Li2RuO3 in C2/m by r²SCAN → atomic volume 8.8 A^3/atom
CsTl<sub>7</sub>(TeO<sub>3</sub>)<sub>4</sub> in P1, triclinic by the Bethe-Salpeter equation (on r²SCAN's bands) → S<sub>1</sub> exciton binding energy (BSE) 0.374 eV, splitting between the lowest singlet and the first non-dark singlet 0.000 meV, singlet–triplet exchange splitting of the lowest exciton 81.6 meV
Mg<sub>2</sub>TlGa in Fm-3m, cubic by GGA-PBEsol → total magnetic moment per atom 0.00 μB per atom
I₂Lu₂Os in R-3m by vdW-DF3-opt2 → atomic volume 29.1 A^3/atom
Nb<sub>2</sub>W in Cmme, orthorhombic by PBEsol with the coupling to phonons → Sommerfeld constant γ 13.08 mJ/(mol K²)
ScZnAl<sub>2</sub> in P4/mmm, tetragonal by r²SCAN → r2SCAN logarithmically averaged phonon energy ħω_log 23.1 meV, λ<sub>ep</sub>⟨(ħω)²⟩ with the r²SCAN functional 144 meV²
Sr<sub>3</sub>Sc<sub>2</sub>O<sub>5</sub>Te in P4/mmm, tetragonal by r²SCAN+rVV10 → total magnetic moment per atom 0.00 μB per atom
LiTc3Pd2 in P-6m2 by r²SCAN → ΔE<sub>f</sub> -0.09 eV per atom
FeZn2H6 in Fm-3m by r²SCAN with independent particles and r²SCAN's gap → high-frequency dielectric constant ε<sub>∞</sub> in the independent-particle approximation 7.44, polarization anisotropy of the absorption onset 0.00 eV
Ba<sub>2</sub>CaLaSb<sub>3</sub> in P3c1, trigonal by r²SCAN+rVV10 → total magnetic moment per atom 0.00 μB per atom
Rb<sub>2</sub>Th<sub>2</sub>P<sub>3</sub>F in R-3m, rhombohedral by r²SCAN → calculated direct band gap 1.32 eV
KI<sub>3</sub>Cl<sub>2</sub> in P2<sub>1</sub>/m, monoclinic by r²SCAN+rVV10 → total (electronic + ionic) dielectric constant 7.9
Zr<sub>5</sub>Pb<sub>3</sub>Te in P6<sub>3</sub>/mcm, hexagonal by r²SCAN → r2SCAN electron-phonon resistivity at room temperature in the lowest-resistivity direction 42.35 μΩ·cm, maximum-to-minimum directional resistivity ratio from the r²SCAN functional 2.01, phonon-limited resistivity at 77 K from the Ziman formula (r2SCAN) 12.57 μΩ·cm, r2SCAN phonon-limited TCR at room temperature 0.348 % per K, r2SCAN Drude scattering time τ at room temperature 17.5 fs, plasma energy ħω_p (r2SCAN) 2.10 eV
TiRuRhIn in R-3m by r²SCAN → r2SCAN logarithmically averaged phonon energy ħω_log 16.8 meV, product λ⟨ω²⟩ of EPC constant and mean square phonon frequency 23 meV²
Hg<sub>2</sub>AuTaF<sub>6</sub> in P-31m, trigonal by r²SCAN+rVV10 → total magnetic moment per atom 0.00 μB per atom
CsRb<sub>2</sub>K<sub>2</sub>F<sub>5</sub> in Immm, orthorhombic by r²SCAN+rVV10 → ΔE<sub>f</sub> -2.91 eV per atom
Rb<sub>2</sub>HfBr<sub>6</sub> in P-3m1, trigonal by r²SCAN+rVV10 → calculated direct band gap 3.50 eV
PtInAl in R-3m, rhombohedral by GGA-PBEsol → atomic volume 19.3 A^3/atom
CaMg2Pt2 in I4/mmm by r²SCAN → total magnetic moment per atom 0.00 μB per atom
Sr<sub>4</sub>GaGe in Cm, monoclinic, ISPIN = 1 by r²SCAN → ρ 3.52 g/cm³, DOS at E<sub>F</sub> 0.723 per eV per atom
In3SeBr3 in P21 by r²SCAN+rVV10 → atomic volume 34.2 A^3/atom
NbGa2Al in I4/mmm by r²SCAN → electron-phonon-coupling-weighted log-average phonon energy 21.4 meV, λ<sub>ep</sub>⟨(ħω)²⟩ with the r²SCAN functional 55 meV²
Ca<sub>2</sub>Pt<sub>2</sub>Cd in Immm, orthorhombic by r²SCAN+rVV10 → atomic volume 21.9 A^3/atom
Cs<sub>3</sub>Au<sub>3</sub>Bi<sub>2</sub> in R-3m, rhombohedral by r²SCAN+rVV10 → total magnetic moment per atom 0.00 μB per atom